DFT results

r2SCAN run on La₂Pd₄Sb₃As [P-4m2, #115], Sb-121 Mossbauer data finished: site-averaged isomer shift δ_IS (rel. to InSb) = 1.20 mm/s
r²SCAN+rVV10 run on Rb2Sc2USe6 [C2/m] finished: occupation n_4p per Rb atom = 6.0, VBM-referenced center of mass of the occupied Rb 4p partial DOS = -11.37 eV, occupation n_3d per Sc atom = 1.6, occupation n_6d per U atom = 2.4, occupation n_5f per U atom = 2.9, VBM-referenced center of mass of the occupied U 5f partial DOS = -0.64 eV
r2SCAN run on AgGa₃Al₆ [Cmc2₁, #36] finished: hyperbolic bandwidth = 0.00 eV, mean interband ε″ (800–2500 nm) = 126
r²SCAN+rVV10 run on Cs2RbSrBr5 [Immm] finished: Sr–Br nearest-neighbor distance = 2.87 angstrom, Cs–Br nearest-neighbor distance = 3.54 angstrom, Rb–Br nearest-neighbor distance = 4.04 angstrom